formula & symmetry & system & method & density of states within about 0.2 eV of the Fermi level [states/eV per atom] \\
\hline
RuRh3 & P6_3/mmc & - & GAM & 1.567 \\
TaPt2S3Se3 & Cm & isolated sheet, 2-layer & SCAN+rVV10 & 0.468 \\